{"formula": "HfSi2GeO8", "sg": "Cm", "xc": "PBE", "average Si-site bond length (6 nearest neighbors) [angstrom]": 1.835}